Simulation summary

| formula | system | method | remark | electric field in the film perpendicular to the interfaces (positive in the polarisation direction) [MV/cm] |
|---|---|---|---|---|
| Mo/o-Hf0.5Zr0.5O2/Mo stack in short circuit ((001)-oriented Pca2_1 film, (110)-oriented metal) | 8 cation planes thick, ordered alloy, bcc Mo strained to fit the film, abrupt single-domain model, polarization counted from cubic fluorite, with Sr in place of all the outermost cations and 1 O removed for each outermost cation at its top interface, polarized away from the top interface | LDA on r2SCAN+rVV10 geometries | not checked against measurements | -3.7 |